Simulation summary

Formula; Case; Theory; Remark; Result
distorted bare cubic TaN(100) surface; "reaction SiMe3(NMe2) → C5H14NSi* + H* (by C-H scission, on the surface's metal atoms; SiMe3(NMe2) = (dimethylamino)trimethylsilane), A = 1.54 nm², P = 10 Pa"; transition-state theory on rev-vdW-DF2//r2SCAN+rVV10; "this method missed its lab check on sticking probabilities; a structure isn't fully relaxed; its electronic state is in doubt; the ideal slab's distortion is peculiar to this cell"; "Arrhenius parameter Ea for the rate constant from the adsorbed state at 250 °C 0.60 eV; base-10 logarithm of the unimolecular rate constant from the adsorbed state in s⁻¹ at 250 °C 6.7; log10 of the reverse rate constant in s⁻¹ at 250 °C -3.6; log10 of the reactive sticking probability at 250 °C -3.5"
TiN(100) (clean surface); "reaction [C2H5S2]* + Ru(tmm)(CO)3 → [C2H5S2]Ru(tmm)(CO)2* + CO (Ru(tmm)(CO)3 = tricarbonyl(trimethylenemethane)ruthenium) at a full inhibitor layer of 1,2-ethanedithiol (bound by ethanedithiol → C2H5S2* + ½ H2; 3.4 per nm²), A = 1.78 nm², P = 10 Pa"; transition-state theory on optB88-vdW//r2SCAN+rVV10; "not checked against measurements; an unconfirmed saddle; its electronic state is in doubt; the reference layer relaxed to a lower form; with estimated vibrations"; "Arrhenius parameter Ea for the rate constant from the adsorbed state at 250 °C 1.45 eV; base-10 logarithm of the unimolecular rate constant from the adsorbed state in s⁻¹ at 250 °C -2.7; log10 of the reverse rate constant in s⁻¹ at 250 °C 7.0; log10 of the reactive sticking probability at 250 °C -15.7"
amorphous Si3N4 with 4.3 NH2 and 4.3 NH per nm²; "reaction [C8H18O3P]* + Mo(CO)6 → [C8H18O3P]Mo(CO)5* + CO at a full inhibitor layer of octylphosphonic acid (bound by OctPO3H2 + NH2* → PC8H18O3* + NH3; 4.3 per nm²), less one molecule per cell,, 1.16 nm² cell, gas at 10 Pa"; transition-state theory on ωB97M-V//r2SCAN+rVV10; "not checked against measurements; its edge-sharing tetrahedra may be unusually reactive; one patch of a glass that a learned potential made; the reference layer relaxed to a lower form; the slab has a lower form; with estimated vibrations"; "Arrhenius parameter Ea for the rate constant from the adsorbed state at 250 °C 1.75 eV; base-10 logarithm of the unimolecular rate constant from the adsorbed state in s⁻¹ at 250 °C -4.6; log10 of the reverse rate constant in s⁻¹ at 250 °C 4.9; log10 of the reactive sticking probability at 250 °C -16.9"
bare (0001) face of ruthenium; "reaction Ru(EtCp)2 → C14H17Ru* + H* (by C-H scission; Ru(EtCp)2 = bis(ethylcyclopentadienyl)ruthenium) at a full inhibitor layer of 1-hexene (bound by BuCHCH2 → C6H11* + ½ H2; 4.4 per nm²), less one molecule per cell,, A = 1.57 nm², P = 10 Pa"; transition-state theory on optB88-vdW//r2SCAN+rVV10; "not checked against measurements; an unconfirmed saddle; with estimated vibrations"; "Arrhenius parameter Ea for the rate constant from the adsorbed state at 250 °C 0.58 eV; base-10 logarithm of the unimolecular rate constant from the adsorbed state in s⁻¹ at 250 °C 7.3; log10 of the reverse rate constant in s⁻¹ at 250 °C 8.0; log10 of the reactive sticking probability at 250 °C -0.2"
a-SiO2 with an OH site density of 4.1 sites/nm²; "reaction O-H* + Mo(NMe2)4 → O-Mo(NMe2)3* + HNMe2 (Mo(NMe2)4 = tetrakis(dimethylamido)molybdenum) at a full inhibitor layer of bis(dimethylamino)dimethylsilane (bound by SiMe2(NMe2)2 + H* → SiC4H12N* + C2H7N; 2.1 per nm²), less one molecule per cell,, A = 1.45 nm², P = 10 Pa"; transition-state theory on HSE06-D3(BJ)//r2SCAN+rVV10; "not checked against measurements; one patch of a glass that a learned potential made; the reference layer relaxed to a lower form; the slab has a lower form; with estimated vibrations"; "Arrhenius parameter Ea for the rate constant from the adsorbed state at 250 °C 0.50 eV; base-10 logarithm of the unimolecular rate constant from the adsorbed state in s⁻¹ at 250 °C 6.3; log10 of the reverse rate constant in s⁻¹ at 250 °C 7.7; log10 of the reactive sticking probability at 250 °C -5.4"
bare (111) face of copper; "reaction Ru(EtCp)2 → C14H17Ru* + H* (by C-H scission; Ru(EtCp)2 = bis(ethylcyclopentadienyl)ruthenium) at a full inhibitor layer of (dimethylamino)dimethyl(octyl)silane (bound by SiMe2(nOct)(NMe2) → SiC12H28N* + ½ H2; 1.3 per nm²), less one molecule per cell,, A = 1.48 nm², P = 10 Pa"; transition-state theory on r2SCAN+rVV10; "not checked against measurements; with estimated vibrations"; "Arrhenius parameter Ea for the rate constant from the adsorbed state at 250 °C 1.27 eV; log10 of the first-order pre-exponential factor for reaction of the adsorbed species in s⁻¹ at 250 °C 13.9; base-10 logarithm of the unimolecular rate constant from the adsorbed state in s⁻¹ at 250 °C 1.6; log10 of the reverse rate constant in s⁻¹ at 250 °C 2.2; log10 of the reactive sticking probability at 250 °C -4.5"
bare (110) face of tungsten; "reaction [C4H10O3Si]H* + HfCp(NMe2)3 → [C4H10O3Si]Hf(C5H5)(NMe2)2* + HNMe2 (HfCp(NMe2)3 = (cyclopentadienyl)tris(dimethylamido)hafnium) at a full inhibitor layer of butyltrihydroxysilane (bound by Si(nBu)(OH)3 → SiC4H11O3* + ½ H2; 5.4 per nm²), less one molecule per cell,, A = 1.48 nm², P = 10 Pa"; transition-state theory on r2SCAN+rVV10; "not checked against measurements; an unconfirmed saddle; the reference layer relaxed to a lower form; with estimated vibrations"; "Arrhenius parameter Ea for the rate constant from the adsorbed state at 250 °C 1.57 eV; log10 of the first-order pre-exponential factor for reaction of the adsorbed species in s⁻¹ at 250 °C 8.2; base-10 logarithm of the unimolecular rate constant from the adsorbed state in s⁻¹ at 250 °C -6.9; log10 of the reactive sticking probability at 250 °C -19.9"
a-HfO2 with an OH site density of 6.7 sites/nm²; "reaction C6H15OSi* + H2O → C6H16OSi + OH* at a full inhibitor layer of butyl(dimethylamino)dimethylsilane (bound by SiMe2(nBu)(NMe2) + H* → SiC6H15* + C2H7N; 2.5 per nm²), A = 1.19 nm², P = 10 Pa"; transition-state theory on optB88-vdW//r2SCAN+rVV10; "r2SCAN+rVV10 missed its lab check on layers' densities and losses; crowded by its periodic images; one patch of a glass that a learned potential made"; "Arrhenius parameter Ea for the rate constant from the adsorbed state at 250 °C 0.59 eV; base-10 logarithm of the unimolecular rate constant from the adsorbed state in s⁻¹ at 250 °C 7.5; log10 of the reactive sticking probability at 250 °C -4.9"
wurtzite CoO(0001) with 5.7 bridging OH per nm² (a model of cobalt's native oxide); "reaction Ru(acac)2(CO)2 → RuC12H14O6* (in which the surface's O-H bond parts; Ru(acac)2(CO)2 = bis(acetylacetonato)dicarbonylruthenium), 1.40 nm² cell, gas at 10 Pa"; transition-state theory on HSE06-D3(BJ)//r2SCAN+rVV10; "r2SCAN+rVV10 missed its lab check on sticking probabilities; a lower, reacted state exists"; "Arrhenius parameter Ea for the rate constant from the adsorbed state at 250 °C 1.01 eV; base-10 logarithm of the unimolecular rate constant from the adsorbed state in s⁻¹ at 250 °C 2.1; log10 of the reverse rate constant in s⁻¹ at 250 °C -1.8; base-10 logarithm of the per-site forward rate in s⁻¹ at 250 °C, assuming no reverse reaction -3.6"
bare (110) face of molybdenum; "reaction MoO2Cl2 → MoOCl2* + O* at a full inhibitor layer of (dimethylamino)dimethyl(octyl)silane (bound by SiMe2(nOct)(NMe2) → SiC12H28N* + ½ H2; 2.6 per nm²), A = 1.54 nm², P = 10 Pa"; transition-state theory on optB88-vdW//r2SCAN+rVV10; "not checked against measurements; from a constrained structure, not a true saddle; the adsorbed precursor is ionized, so this holds only at about one per cell; the top may be a constrained point on the way into the layer; with estimated vibrations"; "Arrhenius parameter Ea for the rate constant from the adsorbed state at 400 °C 0.87 eV; base-10 logarithm of the unimolecular rate constant from the adsorbed state in s⁻¹ at 400 °C 5.3"
amorphous Ta2O5 with 4.7 OH per nm², carrying the product of O-H* + MoO2Br2 → O-MoO2Br* + HBr; reaction MoO2Br* + H2 → MoHO2* + HBr, 1.27 nm² cell, gas at 10 Pa; transition-state theory on HSE06-D3(BJ)//r2SCAN+rVV10; "not checked against measurements; one patch of a glass that a learned potential made; the adsorbed and transition states count from slightly different forms of the surface; the precursor's own reaction is doubtful; the slab has a lower form"; "Arrhenius parameter Ea for the rate constant from the adsorbed state at 250 °C 1.51 eV; base-10 logarithm of the unimolecular rate constant from the adsorbed state in s⁻¹ at 250 °C -4.6"
bare (111) face of rhodium; "reaction Hf(NMe2)4 → C8H23HfN4* + H* (by C-H scission; Hf(NMe2)4 = tetrakis(dimethylamido)hafnium), A = 0.99 nm², P = 10 Pa"; transition-state theory on rev-vdW-DF2//r2SCAN+rVV10; "this method missed its lab check on sticking probabilities; crowded by its periodic images; its electronic state is in doubt; r2SCAN+rVV10's magnetism here may be an artefact"; "Arrhenius parameter Ea for the rate constant from the adsorbed state at 250 °C 0.32 eV; base-10 logarithm of the unimolecular rate constant from the adsorbed state in s⁻¹ at 250 °C 9.9; log10 of the reverse rate constant in s⁻¹ at 250 °C 6.0; log10 of the reactive sticking probability at 250 °C 0.0"
Si(100)-(2×1), with one Cl on each dimer atom; reaction Ru(PhEt)(Et-chd) → Ru(PhEt)* + Et-chd (Ru(PhEt)(Et-chd) = (1-ethyl-1,4-cyclohexadiene)(ethylbenzene)ruthenium), 1.18 nm² cell, gas at 10 Pa; transition-state theory on r2SCAN+rVV10; "this method missed its lab check on sticking probabilities; a lower path may exist; a spin crossing wasn't calculated; an electron probably moves on adsorption; crowded by its periodic images"; "Arrhenius parameter Ea for the rate constant from the adsorbed state at 250 °C 1.90 eV; log10 of the first-order pre-exponential factor for reaction of the adsorbed species in s⁻¹ at 250 °C 13.9; base-10 logarithm of the unimolecular rate constant from the adsorbed state in s⁻¹ at 250 °C -4.4"
bare Co(0001); "reaction MoCl5 → MoCl5* (between the inhibitors) at a full inhibitor layer of butanal (bound by butanal → C4H7O* + ½ H2; 6.1 per nm²), less one molecule per cell,, 1.47 nm² cell, gas at 10 Pa"; transition-state theory on r2SCAN+rVV10; "not checked against measurements; from a constrained structure, not a true saddle; the adsorbed precursor is ionized, so this holds only at about one per cell; the inhibitors move aside, over an unknown barrier; the reference layer relaxed to a lower form; the top may be a constrained point on the way into the layer; with estimated vibrations"; "Arrhenius parameter Ea for the rate constant from the adsorbed state at 400 °C 0.49 eV; log10 of the first-order pre-exponential factor for reaction of the adsorbed species in s⁻¹ at 400 °C 12.5; base-10 logarithm of the unimolecular rate constant from the adsorbed state in s⁻¹ at 400 °C 8.8; base-10 logarithm of the per-site forward rate in s⁻¹ at 400 °C, assuming no reverse reaction 4.0"